Computed values

amorphous InGaZnO₄, In atom (with a share of the trapped electrons; neighbours O at 2.13, 2.19, 2.38 and 2.61 Å; nearest metal Zn at 2.94 Å; 2.87 Å from the defect) at interstitial H (charge -1; as a hydroxyl; nearest metals Ga at 2.4 Å, Ga at 2.6 Å, Zn at 2.9 Å, In at 2.9 Å and Zn at 3.0 Å); DFT (r2SCAN) (remark: such values missed their lab check, which had only other elements; a learned potential made the glass; it may ionize in a larger cell; metals trap two of the electrons, and in HSE06 such forms are almost never as stable as charge +1; includes a lasting rearrangement of the glass); quadrupole coupling C_Q of ¹¹⁵In 205 MHz; field-gradient asymmetry η 0.62
amorphous In2O3, In atom (bonded to 5 O at 2.11 to 2.17 Å), defect-free, quenched sample 4; HSE06 on r²SCAN geometries (remark: such values missed their lab check, which had only other elements; a learned potential made the glass); quadrupole coupling C_Q of ¹¹⁵In 293 MHz
amorphous In-Ga-Zn-O (In:Ga:Zn = 2:1:1), In atom (bonded to 5 O; 2.58 Å from the defect) at an O vacancy holding two H (charge +2; as one H on metal and a hydroxyl; the missing O was bonded to 4 In; nearest metals In at 2.0 Å, In at 2.3 Å, In at 2.4 Å, In at 2.7 Å and In at 3.6 Å); DFT (r2SCAN) (remark: such values missed their lab check, which had only other elements; a learned potential made the glass); quadrupole coupling C_Q of ¹¹⁵In 76 MHz; field-gradient asymmetry η 0.73